compound, space group, system, method, remark, result
Ag2ClI, P3m1, -, GFN1-xTB (tight binding), -, hole effective mass (harmonic mean over directions) 0.925 m₀; isotropic shear modulus μ (Hill approximation) 6.99 GPa; Hill-averaged Young's modulus 19.77 GPa; elastic modulus C11 50.11 GPa; elastic modulus C12 34.17 GPa
MgZnO2, P3m1, -1% biaxial strain in the (0001) plane, PET-OMat-S (machine-learned potential), -, strain-induced change in total energy 1.487 meV per atom; mean in-plane stress σ∥ (positive = tensile) -1.983 GPa
Be2SbI, P3m1, -, PET-OMat-S+D3(BJ) (machine-learned potential), without LO-TO splitting, ω_max(Γ) 551 cm⁻¹
W3MoS8, Imm2, "-3% strain along [100], no Poisson relaxation", GFN1-xTB (tight binding), -, "hole effective mass (harmonic mean over directions) 0.775 m₀; strain-induced change in total energy 10.03 meV per atom; σ (uniaxial, tension positive) -6.538 GPa"
CaMn4O8, R-3m, "biaxial ε∥ = -1%, (0001) plane", SevenNet-0 (machine-learned potential), -, strain-induced change in total energy 1.859 meV per atom; mean in-plane stress σ∥ (positive = tensile) -2.188 GPa
L12 PtNi3, Pm-3m, -, LDA, -, cell volume per atom 11.4 A^3/atom
HfTa2NbN4, P3m1, P3m1 atomic arrangement with 10% mixed pairs, LDA, doubtful: it includes the strain energy of another functional's geometry, total energy with respect to the P3m1 configuration with 20% unlike-atom pairs 9.962 meV per atom
Co2Pt3Si10, I4/mmm, -, PBEsol, -, density 7.534 g cm⁻³; average nearest-neighbor distance 2.383 Å; a-axis lattice constant 3.872 Å; unit-cell edge length c 28.92 Å; average distance from the Pt site to its 8 nearest neighbors 2.482 Å